Computed values

Hf migration by the vacancy mechanism in TaN [P-62m] (on Ta's site, paired with a vacancy of Ta) was studied in optB86b-vdW on r2SCAN geometries (remark: not checked against measurements; may not be converged with the cell's size), where its solute–vacancy binding energy (positive = attractive) equals -0.17 eV. Within DFT-r2SCAN, lithium diffusion by exchange with a vacancy in MoN (molybdenum mononitride) [Pnma, orthorhombic] (on the Mo site, paired with a V_Mo, axes b < c < a) (remark: not checked against measurements; the perfect host can distort, which makes this less sure; a structure wasn't relaxed in its final electronic state) is found to have a solute–vacancy binding energy (positive = attractive) of -0.01 eV. Sc migration by the vacancy mechanism in NbC [Fm-3m] (on Nb's site, paired with a vacancy of Nb) was studied in DFT-r2SCAN (remark: not checked against measurements), where its solute–vacancy binding energy (positive = attractive) equals -0.06 eV. Iridium diffusion by exchange with a vacancy in RuSi (ruthenium monosilicide) [Pm3̄m, cubic] (substituting for Si, as a complex with a vacant Si site) was studied in RPBE on r2SCAN geometries (remark: not checked against measurements), where its solute–vacancy binding energy (positive = attractive) equals 0.15 eV.